The reaction Al(OCH3)* + F* + CH3OH(g) → Al(OCH3)2* + HF(g) at a top Al atom (originally bonded to 3 O and 3 F) on F-terminated α-Al<sub>2</sub>O<sub>3</sub>(0001) (15.3 F/nm²) (1.37 nm² supercell) was studied in ωB97M-V//r2SCAN+rVV10 (remark: not checked against measurements; a state may be metastable), where its reaction energy for uptake of the ligand equals 0.21 eV.